DFT results

## the gas-phase dissociation MnOCl2⁻ → MnOCl⁻ + Cl
ωB97M-V//ωB97X-D3(BJ) results
remark: not checked against measurements; the double hybrid and the other functionals disagree; spin-contaminated
0 K dissociation energy: 3.75 eV

## the reaction 2/3 Ru3(CO)12(g) + 3 SiH4(g) → Ru2Si3(s) + 8 CO(g) + 6 H2(g)
RPBE//rev-vdW-DF2 results
remark: this method missed its lab check, putting depositions too far uphill
ΔE_elec of reaction: 2.51 eV
reaction Gibbs energy at 200 °C with all gaseous species at partial pressures of 1 bar: -4.62 eV
reaction Gibbs energy at 300 °C with all gaseous species at partial pressures of 1 bar: -5.96 eV
reaction Gibbs energy at 400 °C with all gaseous species at partial pressures of 1 bar: -7.30 eV

## a-SiCN:H with 21 at.% H (modeled as Si₄₆N₃₂C₂₆H₂₈), reaction Si-H + H2O → Si-OH + H2 of one molecule with one Si-H bond, at one 1.46 Å bond picked as typical, with the attacked Si bonded to 1 H and 3 N, and the leaving H to 1 Si, with the molecule beside it, before it reacts
r2SCAN+rVV10 results
remark: the glass is a bond-switching model; other bonds change too
distance between the attacked Si and the leaving H: 1.46 angstrom
d(Si–O) between the attacked atom and the O from the molecule: 3.71 angstrom
d(O_molecule–H_transferred): 0.99 angstrom
distance of the transferred hydrogen atom from the leaving hydrogen atom: 2.12 angstrom

## bond-switching model of amorphous SiO₂ at normal density, one CO molecule, passing through a ring of 7 Si and 7 O at one periodic cell's bottleneck, centred 2.36 Å from the nearest atom of the undisturbed structure, closest contact 2.57 Å between C of the gas and O of the glass
transition-state theory on r2SCAN+rVV10 results
remark: not checked against measurements; the glass is a bond-switching model; uncertain by an order of magnitude or more; a real film may be far more permeable
log₁₀ gas permeability in mol·m/(m²·s·Pa), that cell, dilute limit, 25 °C: -23.3
log₁₀ gas permeability in mol·m/(m²·s·Pa), that cell, dilute limit, 200 °C: -20.4
log₁₀ gas permeability in mol·m/(m²·s·Pa), that cell, dilute limit, 400 °C: -18.9
log₁₀ gas permeability in mol·m/(m²·s·Pa), that cell, dilute limit, 900 °C: -17.3